With PBEsol on r2SCAN geometries, we obtain for Ti on Ta's site in Ta5N6 (space group P63/mcm) (the lowest of the inequivalent sites) (remark: not checked against measurements) a solution energy (against bulk Ti and bulk Ta) of -1.65 eV. Calculations on the reaction Al(CH3CH(CH2)CH3)3I* + ZrI3* → Al(CH3CH(CH2)CH3)2I* + Zr(CH3CH(CH2)CH3)I3* on Al-terminated D023-ZrAl3(110) with harmonic transition-state theory on rev-vdW-DF2 (remark: this method missed its lab check on barriers; an adsorbate has partly split) yield a log10 of the forward rate constant in s⁻¹ (200 °C, per site at unit coverages) of -1.1, a log10 of the forward rate constant in s⁻¹ (300 °C, per site at unit coverages) of 1.0 and a log10 of the forward rate constant in s⁻¹ (400 °C, per site at unit coverages) of 2.5. With RPBE on rescaled rev-vdW-DF2 geometries, we obtain for outward diffusion of H at the Mo(100) surface (1.3 H atoms/nm², from its most stable site up to 2.15 Å deep to that on the surface) (remark: the same calculation in rev-vdW-DF2 missed its lab check) an overall barrier (without zero-point energy) of 0.13 eV. With r2SCAN with HSE06 band edges, we obtain for a Mn$_{\mathrm{i}}$ center in gallium(III) phosphide (in the growth that favours it most, with chemical potentials relative to the elements of -0.48 eV for Mn) (remark: a lower state may be missing; the defect may not keep this charge in a larger cell; not checked against measurements) a formation energy with Fermi level at valence band top (charge -2) of 8.35 eV. With HSE06 ΔSCF on HSE06+D3(BJ) geometries, we obtain for an O atom (bonded to 4 Hf at 2.08 to 2.41 Å; 4.6 Å from the defect's centre; 5.2 Å into the amorphous HfO2 from the other interface) at an O vacancy (charge +2; 4.2 Å into the amorphous HfO2 from the interface) in a stack of monolayer WS$_{2}$ capped with amorphous HfO$_{2}$ (remark: atoms' shifts narrowly missed their lab check; one small model of the interface) a core-level O 1s binding-energy shift (relative to the same atom without the defect) of 0.53 eV. With harmonic transition-state theory on rev-vdW-DF2, we obtain for the reaction Rh(CH2CHCH2)(CO)2* → Rh(CH2CHCH2)(CO)* + CO* on Si-terminated MnP-type RhSi(011) (axes b < a < c) precovered with 12.6 H per nm² (1.58 nm² cell) (remark: this method missed its lab check on clean surfaces' barriers; the surface itself rearranges; the layer rearranges into a higher form than its reference, and a lower one may exist; no saddle was found on the path; may be too fast, as any rise to the separated fragments isn't counted) a log10 of the reaction probability per collision from the gas (300 °C, if the layer doesn't block it) of -2.7. Calculations on the (Li$_{\mathrm{i}}$–Zn$_{\mathrm{Ga}}$) defect complex in gallium(III) arsenide (charge 0, atom: Zn with 4 As at 2.43 to 2.50 Å and 1 Li at 2.79 Å, part of the defect) with HSE06 ΔSCF on r2SCAN geometries (remark: such values missed their lab check, which had only other elements; one k-point can split like atoms by about 0.3 eV) yield a core-level Zn 2p binding-energy shift (relative to Zn on Ga's site at charge -1) of 0.37 eV. Calculations on the second transition state in the aqueous oxidation of the Si-H bond of Si(OH)3-H by H2SO5 (3 further explicit waters, etchant at 1 mol/L, its parts already together, multistep oxidation; at this point: H-O forms, Si-H breaks, O-O breaks and 2 H transfers) with B3LYP-D4/C-PCM yield a Si-H distance (bond to the leaving group) of 1.566 Å and a magnitude of the imaginary frequency of 613 cm-1.